compound	symmetry	system	functional	remark	result	experiment
hexagonal NiCa6As2	P-62m, No. 189	neutral vacant arsenic site, 27-atom simulation cell	DFT-HSE06	-	density of electronic states g(E) within roughly 0.4 eV on either side of the Fermi level 0.382 states/eV per atom	-
InAl2Ga3Se5S	Cm	-	rev-vdW-DF2	-	electron effective mass m* 0.14 m_e	-
rhombohedral Ga2Zn2Pt2Mg	R-3m, No. 166	neutral hydrogen interstitial, 28-atom simulation cell	r²SCAN-L	-	density of electronic states g(E) within roughly 0.4 eV on either side of the Fermi level 0.274 states/eV per atom	-
monoclinic Na2KCs3As2	C2/m, No. 12	-	DFT-r2SCAN	-	electron effective mass m* 0.16 m_e	-
tetragonal Cu2Ti3Hf	P4mm, No. 99	-	r²SCAN+SOC	doubtful: it includes the strain energy of another functional's geometry	formation energy -0.12 eV/atom	-
tetragonal Nb3Ti	P4/mmm, No. 123	substitutional zirconium on the titanium site, 1 out of 8	DFT-HSE06	-	substitution energy 0.24 eV	-
Ba2LaRuO6	P-1	Lu substituting for Ba, 12.5% Lu	DFT-HSE06	not the ground state; doubtful	calculated widest gap in the density of states around EF 1.147 eV; calculated E_gap (HOMO-LUMO) 1.147 eV; total magnetic moment per cell 11 Bohr magnetons	-
A15 Ta3Au	Pm-3n	Pd substituting for Ta, 1 in 24	DFT-PBEsol	-	density of electronic states g(E) within roughly 0.4 eV on either side of the Fermi level 0.975 states/eV per atom	-
tetragonal AlSb	P42/mnm, No. 136	(100) slab, 11.2 Å slab	HISS+SOC	-	calculated minimum direct band gap 0.771 eV	bulk AlSb (zincblende, F-43m): smallest direct gap = 2.39 eV (at zone centre, extrapolated to 0 K)
orthorhombic InBiS3	Pnma, No. 62	(001) slab, 6.5 Å slab	r²SCAN+SOC	-	surface energy per unit area 0.13 J m⁻²	-
tetragonal AlCuPt2	P4/mmm, No. 123	substitutional mercury on the aluminum site, 1 out of 8	DFT-PBEsol	-	substitution energy 2.58 eV	-
monoclinic AgNCO	P21/m, No. 11	substitutional nickel on the silver site, 1 out of 8	rVV10	-	total magnetic moment per cell 1 Bohr magnetons; largest local magnetic moment (spin contribution) 0.863 Bohr magnetons	-
tetragonal Bi4Mg2SrBa	I4mm, No. 107	substitutional lead on the bismuth site (site 2 of 3), 1 out of 20	r²SCAN+rVV10	doubtful	total magnetic moment per cell 0.448 Bohr magnetons; largest local magnetic moment (spin contribution) 0.026 Bohr magnetons	-
orthorhombic NiCoZrHf	Amm2, No. 38	(110) slab, 6.3 Å slab	DFT-HSE06	-	work function 4.00 eV	-
trigonal In2TaTi3	P-3m1, No. 164	(11-20) slab, 9.3 Å slab	r²SCAN+SOC	-	density of electronic states g(E) within roughly 0.2 eV on either side of the Fermi level 1.085 states/eV per atom	-
Ti3Ta2Ru4Co	P4mm	-	HISS	-	density of electronic states g(E) within roughly 0.2 eV on either side of the Fermi level 0.501 states/eV per atom	-
monoclinic Li3SbNi2O6	C2/m, No. 12	(010) slab, 13.4 Å slab	HISS	doubtful: it includes the strain energy of another functional's geometry	surface energy per unit area 1.31 J m⁻²	-
orthorhombic TaMo2VS8	Pmm2, No. 25	neutral vacant sulfur site (next to 2 Mo and 1 V), 24-atom simulation cell	rVV10	-	density of electronic states g(E) within roughly 0.4 eV on either side of the Fermi level 0.515 states/eV per atom	-
hexagonal Zn3SeTe2	P63mc, No. 186	(10-10) slab, 7.2 Å slab	DFT (LDA)	-	VBM depth below vacuum 5.43 eV	-
CuBiO3	-	(001) film, about 13 Å thick (on the ordered crystal's own axes), with Sb for the outermost Bi	HLE16	-	VBM depth below vacuum 7.66 eV	-
Mg5SSe4	Immm	Sb substituting for S, 1 in 7	DFT-HSE06	-	lattice parameter a 3.862 Å; lattice constant b 5.437 Å; c-axis lattice parameter 19.13 Å; ⟨d⟩ from the doped site to its 6 NNs 2.856 Å; ΔV_atom/V_atom 1.341 %	-
tetragonal Ag3Ba2Se2S2	I4/mmm, No. 139	-	DFT-r2SCAN	-	atomic volume 25.2 Å^3/atom	-
titanite-type CaGe2O5	C2/c, No. 15	substitutional potassium on the calcium site, 1 out of 4	DFT-HSE06	-	calculated widest gap in the density of states around EF 2.186 eV; calculated E_gap (HOMO-LUMO) 2.186 eV; total magnetic moment per cell 1 Bohr magnetons; largest local magnetic moment (spin contribution) 0.799 Bohr magnetons	-
tetragonal Ca8As5Se	I-4, No. 82	substitutional silicon on the arsenic site (site 1 of 2), 1 out of 10	PET-OMat-S (machine-learned potential)	-	substitution energy 2.35 eV	-